First-principles data

| Crystal | System | Method | Remark | Result |
|---|---|---|---|---|
| α-quartz SiO2(0001) with 9.7 geminal silanols per nm² | band of the bend of OH bonded to Si (mixed with the symmetric Si-O stretch of OH bonded to Si; the lower in wavenumber of 2 such; one mode per cell) at the reacting site after the step O-H* + HfCl4 → O-HfCl3* + HCl, 1.4 nm² cell | rev-vdW-DF2 | such values missed their lab check in r2SCAN+rVV10; the product may have lower forms; less sure, as it couples to atoms that were held | vibrational frequency in the harmonic approximation 836 cm-1 |
| non-crystalline InGaZnO4 carrying 6.9 OH per nm² of surface | surface Ga atom (bonded to 3 O, and to N of the adsorbate; 1.5 Å below the adsorbate-free surface's top heavy atom) beside the adsorbed product of the step O-SnMe(NMe2)2* + H2O → O-SnMe(NMe2)(OH)* + HNMe2 (earlier: SnMe(NMe2)3 binds at O-H and loses NMe2 as HNMe2), surface coverage 0.86 nm⁻² | r2SCAN ΔSCF on r2SCAN+rVV10 geometries | its lab check passed, but had no case like this; one small patch, and a learned potential made the glass; the surface is metastable, as it has a lower form; its calibration, in a metal, may not carry over; the product may have lower forms | EB(Ga 2p3/2) (adsorbate-free surface E_vac = 0, calibrated to one experimental line) 1122.29 eV |
| single Rh adatom on Rh(111) with 25% of the surface-layer atoms replaced by Sb | - | transition-state theory on RPBE with PBEsol's prefactor | not checked against measurements; the added element's arrangement is assumed; only a scale, as the barrier is under 3 kT | surface-diffusion hop rate per path, lowest-barrier direction, 400 °C 1.2e+11 s⁻¹ |
| H3PO4-assisted Si(NH2)3-NH2 + H2O reaction (aqueous Si–N cleavage, silicon nitride cluster model) | 3 additional explicit water molecules, 1 M etchant, associative mechanism | LC-ωPBE-D3(BJ)/SMD//B3LYP-D4 | this method missed its lab check; the change with temperature is unreliable; ωB97M-V's Si-N barriers are far below those from measured etch rates | log10 of the reaction rate per bond in 1/s from the Eyring equation at 80 °C with 1 M etchant 7.1; log10 of the reaction rate per bond in 1/s from the Eyring equation at 160 °C with 1 M etchant 8.4 |
| gas-phase dissociation CrO2(OH)(OtBu) → CrO(OH)(OtBu) + O | - | PBE0-D3(BJ)//ωB97X-D3(BJ) | not checked against measurements; the double hybrid and the other functionals disagree | bond cleavage energy at 0 K 4.10 eV |
| slab model of the antipolar orthorhombic Pbca Hf0.5Zr0.5O2 (001) surface (free-standing, 6 cation layers) | indexed on a 10.0 × 5.2 × 5.1 Å cell, Hf and Zr in alternate planes, bare, doped with 1 La for Hf and 1 interstitial H per 53 Å² cell, dopants in the second cation layer | r2SCAN on r2SCAN+rVV10 geometries | not checked against measurements | doping reaction energy (reactants: H2O and hexagonal La2O3, by-product: monoclinic HfO2) -0.742 eV per La; ΔE_vac(doped) − ΔE_vac(undoped) with ΔE_vac taken as dopant-side face minus far face -0.04 eV |
| bare bixbyite In2O3(111) | ligand transfer O* + MoF6 → O-MoF5* + F*, which hands F to a top In atom (originally bonded to 5 O), 1.78 nm² cell | HSE06-D3(BJ)//r2SCAN+rVV10 | not checked against measurements; a higher saddle may lie on the way; the ligand ends on another atom | ΔE‡ relative to the adsorbed state 0.19 eV; ΔETS (relative to the separated reactants) -1.65 eV; reverse activation energy 0.45 eV; overall barrier (largest rise from any state to a later one) 0.19 eV |
| a single Ni adatom on monolayer MoS2 under 3% of biaxial tension | - | transition-state theory on r2SCAN+rVV10 | this method missed its lab check on barriers | surface-diffusion hop rate per path, lowest-barrier direction, 25 °C 0.074 s⁻¹; surface-diffusion hop rate per path, lowest-barrier direction, 100 °C 44 s⁻¹; surface-diffusion hop rate per path, lowest-barrier direction, 250 °C 64000 s⁻¹; surface-diffusion hop rate per path, lowest-barrier direction, 400 °C 3.6e+06 s⁻¹ |